First-principles data

crystal & symmetry & theory & result \\
\hline
tetragonal SnAlZn₂Ba & I4mm & DFT-r2SCAN & ΔHf -0.37 eV atom⁻¹ \\
rhombohedral Co₈MnMg₃ & R3m & DFT-r2SCAN & C11 222 GPa; C12 87.7 GPa; C13 90.2 GPa; C33 232 GPa; C44 56.2 GPa; C14 -14.4 GPa \\
tetragonal Al₅CuTe₈ & P-42m & r2SCAN+rVV10 & electric field gradient Vzz at Cu -1.14 ×10²¹ V/m²; ηQ(Cu) 0.00; abs(CQ) for Cu 6.05 MHz; position of the highest-frequency peak in the copper NQR spectrum 3.03 MHz \\
cubic Zn₇Rh & Fm-3m & DFT-r2SCAN & calculated energy gap 0.00 eV \\
tetragonal MgY & P4/nmm & DFT-r2SCAN & Curie–Weiss θ 34 K \\
monoclinic YCa₂SrSe₄ & P2/m & r2SCAN+rVV10 & ε2^inter(0.5 eV) 0.12; ε2^inter(0.75 eV) 0.06; ε2^inter(1 eV) 1.7; ε2^inter(1.25 eV) 1.1; ε2^inter(1.5 eV) 0.67; ε2^inter(2 eV) 0.64 \\
hexagonal Al₃PdIrNiZr₃ & P-6 & DFT-r2SCAN & cell volume per atom 17.0 Å³ per atom \\
cubic GaCuPdRh & F-43m & DFT-r2SCAN & shear modulus μ 75.7 GPa; E-modulus 201 GPa; Poisson ratio (ν) 0.33; density ρ 10.7 g/cm³; bulk modulus (K) 197 GPa; universal anisotropy index A^U 0.66 \\
MgBeSn2P4 & I-4 & DFT-r2SCAN & shear modulus μ 39.3 GPa; E-modulus 99.4 GPa; Poisson ratio (ν) 0.26; density ρ 3.67 g/cm³; bulk modulus (K) 70.1 GPa; universal anisotropy index A^U 0.53 \\
monoclinic Mn₅C₂ & C2/c & DFT-r2SCAN & unscreened free-carrier plasma energy ħω_p 2.04 eV; smallest principal value of unscreened ħω_p 1.68 eV; lowest bulk plasmon energy 22.09 eV; αs (opaque sample) 45 %; luminous transmittance of a 10 nm thick film 22 %; width of the hyperbolic region 0.00 eV \\
orthorhombic CuPtPdMg & Pmmm & DFT-r2SCAN & electric field gradient Vzz at Mg 0.71 ×10²¹ V/m²; ηQ(Mg) 0.69; abs(CQ) for Mg 3.44 MHz; position of the highest-frequency peak in the magnesium NQR spectrum 0.957 MHz; electric field gradient Vzz at Pd -6.44 ×10²¹ V/m²; ηQ(Pd) 0.92 \\
orthorhombic Pd₃Cs₂S₄ & Fmmm & r2SCAN+rVV10 & c-axis hole effective mass 2.7 m0; m*h,b 3.6 m0; effective mass of holes in the a direction 3.7 m0 \\
monoclinic GaIn₂Ag₃Se₆ & C2 & r2SCAN+rVV10 & E above hull 2 meV per atom; cohesive energy (E_coh) 3.34 eV atom⁻¹; density ρ 5.72 g/cm³ \\
La2PdSn4 & Amm2 & DFT-r2SCAN & R at λ = 450 nm 46 %; R at λ = 550 nm 50 %; R at λ = 633 nm 55 %; R at λ = 650 nm 55 % \\
orthorhombic iodine(III) fluoride (IF₃) & Pnma & r2SCAN+rVV10 shifted to the HSE06 gap & long-wavelength refractive index 1.77; high-frequency dielectric constant ε∞ 3.12; index of refraction at 589 nm 1.81; long-wavelength refractive-index anisotropy 0.311; birefringence at 589 nm 0.328; Abbe number 25 \\
C12H10Br2O3 & P-1 & r2SCAN+rVV10 & number of 4p electrons per bromine atom in filled states 5.0; occupied Br 4p band center relative to the valence band maximum -2.13 eV \\
monoclinic Ba₂BiV₂O₁₁P & P2₁/c & DFT-r2SCAN & Bader partial charge averaged over Ba sites 1.68 e; Bader partial charge averaged over Bi sites 2.12 e; Bader partial charge averaged over V sites 2.23 e; Bader partial charge averaged over P sites 3.83 e; Bader partial charge averaged over O sites -1.25 e \\
monoclinic IrSr₂BaO₆ & P2₁/c & DFT-r2SCAN & energy separation to the next valence band of the same spin 0.00 eV \\
Li4Al3Si3O12Cl & P-43n & DFT-r2SCAN & abs(CQ) for Al 0.965 MHz; position of the highest-frequency peak in the aluminum NQR spectrum 0.290 MHz; electric field gradient Vzz at Si 0.36 ×10²¹ V/m²; ηQ(Si) 0.00; electric field gradient Vzz at O 5.32 ×10²¹ V/m²; ηQ(O) 0.71 \\
MgPt & P4/mmm & DFT-r2SCAN & nearest-neighbour Mg–Pt distance 2.73 Å \\
Y2Cu4InGa3 & P-4m2 & DFT-r2SCAN & cell volume per atom 17.6 Å³ per atom \\
CsPtO2 & Cmcm & r2SCAN+rVV10 & shear modulus μ 12.5 GPa; E-modulus 33.4 GPa; Poisson ratio (ν) 0.33; density ρ 6.28 g/cm³; bulk modulus (K) 21.1 GPa; universal anisotropy index A^U 8.8 \\
monoclinic C₉H₄S₄ & C2/c & r2SCAN+rVV10 & Bader partial charge averaged over C sites -0.16 e; Bader partial charge averaged over H sites 0.07 e; Bader partial charge averaged over S sites 0.30 e \\
orthorhombic Ga₇Mn₅Zr & Imm2 & DFT-r2SCAN & cell volume per atom 15.0 Å³ per atom \\